DFT results

Calculations on H in an interstitial position in GaN (gallium mononitride) (charge 0, spin 1/2, about C3v symmetry, nucleus: Ga with 4 N at 1.94 to 1.95 Å, 4.06 Å from the atom with the most spin, mean of 3 alike) with HSE06 (remark: this charge is never the stable one) yield a CQ(⁶⁹Ga) of 2.41 MHz, a η_EFG of 0.37, a spin density integrated over the atom's Voronoi cell of 0.013 electrons, an integrated s spin density inside the atomic PAW sphere of 0.004 electrons, an atomic p spin population ρp (PAW sphere) of 0.010 electrons and a Nd↑ − Nd↓ in the atom's PAW sphere of 0.001 electrons.